{"compound": "vacant O site with 2 N occupying 2 adjacent O sites, near the amorphous La2O3/amorphous SiO2 interface", "system": "within non-crystalline La2O3, 1.8 Å from interface no. 1", "method": "DFT-r2SCAN", "remark": "one site in one model; involves a charge at which two N have bonded as N2 or its anion; the defect moves or rebonds away from this site; includes a wider rearrangement of the stack; an unsure charge correction; the same calculation in HSE06 missed its lab check", "E(+6/+5) − E_V, with E_V of amorphous La2O3 [eV]": 1.49, "E(+5/+4) − E_V, with E_V of amorphous La2O3 [eV]": 1.82, "E(+4/+2) − E_V, with E_V of amorphous La2O3 [eV]": 1.90, "E(+2/0) − E_V, with E_V of amorphous La2O3 [eV]": 2.70}